Simulation summary

2H-CuAlO2 by HSE06 hybrid DFT -> magnetic moment 0.0 Bohr magnetons per atom
CdTe by DFT (PBE) -> magnetic moment 0.0 Bohr magnetons per atom
tetragonal Sc2Ru [I4/mcm, no. 140] by DFT (PBE) -> magnetic moment 0.0 Bohr magnetons per atom
orthorhombic RbGeI3 [Pna21, no. 33] by r²SCAN+rVV10 -> magnetic moment 0.0 Bohr magnetons per atom
cubic ZrTiCo2 [Fm-3m, no. 225] by r2SCAN meta-GGA -> magnetic moment 0.5 Bohr magnetons per atom
orthorhombic Tb5Ni2In [Cmmm, no. 65] by r2SCAN meta-GGA (remark: 4f moments left out) -> magnetic moment 0.0 Bohr magnetons per atom
trigonal Sr2ClF3 [P-3m1, no. 164] by r2SCAN meta-GGA -> magnetic moment 0.0 Bohr magnetons per atom
trigonal PbTa2O6 [P-31m, no. 162] by r2SCAN meta-GGA -> magnetic moment 0.0 Bohr magnetons per atom
Mo2GaC MAX phase [P63/mmc] by DFT (PBE) -> magnetic moment 0.0 Bohr magnetons per atom
perovskite HgTiO3 [R-3c, no. 167] by r²SCAN+rVV10 -> magnetic moment 0.0 Bohr magnetons per atom
monoclinic Ba2ThC6 [C2/c, no. 15] by r²SCAN+rVV10 -> magnetic moment 0.0 Bohr magnetons per atom
tetragonal Na2BaV4N8 [P4mm, no. 99] by r2SCAN meta-GGA -> magnetic moment 0.0 Bohr magnetons per atom
FeBrCl [Pmm2] by r²SCAN+rVV10 -> magnetic moment 0.0 Bohr magnetons per atom
tetragonal BaIr2Al2 [P4/nmm, no. 129] by DFT (PBE) -> magnetic moment 0.0 Bohr magnetons per atom
LuSbO4 [P2/c] by r2SCAN meta-GGA -> magnetic moment 0.0 Bohr magnetons per atom
tetragonal BeAl2Te4 [I-4, no. 82] by HSE06+D3 -> magnetic moment 0.0 Bohr magnetons per atom
orthorhombic TbAl [Pbcm, no. 57] by r2SCAN meta-GGA (remark: 4f moments left out) -> magnetic moment 0.0 Bohr magnetons per atom
GdNbB4 [P6/mmm] by r2SCAN meta-GGA -> magnetic moment 1.2 Bohr magnetons per atom
orthorhombic BaLuInSe4 [Pnma, no. 62] by r²SCAN+rVV10 -> magnetic moment 0.0 Bohr magnetons per atom
tetragonal WOSe2 [P4/nbm, no. 125] by r²SCAN+rVV10 -> magnetic moment 0.0 Bohr magnetons per atom
Cr2N [P-31m] by r2SCAN meta-GGA -> magnetic moment 0.0 Bohr magnetons per atom
1T-MoS2 by r²SCAN+D4 -> magnetic moment 0.0 Bohr magnetons per atom
rhombohedral MgTeF6 [R-3, no. 148] by r2SCAN meta-GGA -> magnetic moment 0.0 Bohr magnetons per atom
beta-CsBiS2 [P21/c, no. 14] by r²SCAN+rVV10 -> magnetic moment 0.0 Bohr magnetons per atom
monoclinic K2Tc3Se6 [C2/c, no. 15] by r2SCAN meta-GGA -> magnetic moment 0.0 Bohr magnetons per atom
grossite CaAl4O7 by r²SCAN+rVV10 -> magnetic moment 0.0 Bohr magnetons per atom
triclinic Pt4AgGe [P-1, no. 2] by r²SCAN+rVV10 -> magnetic moment 0.0 Bohr magnetons per atom
tetragonal NaLaBe4N4 [I422, no. 97] by r2SCAN meta-GGA -> magnetic moment 0.0 Bohr magnetons per atom
tetragonal CsWPt5Tl2 [P4/mmm, no. 123] by r²SCAN+rVV10 -> magnetic moment 0.0 Bohr magnetons per atom
W2MoC3 [P-62m] by r2SCAN meta-GGA -> magnetic moment 0.0 Bohr magnetons per atom
rhombohedral K2BaO2 [R-3m, no. 166] by r²SCAN+rVV10 -> magnetic moment 0.0 Bohr magnetons per atom
orthorhombic AgSb3P12 [Pnma, no. 62] by r2SCAN meta-GGA -> magnetic moment 0.0 Bohr magnetons per atom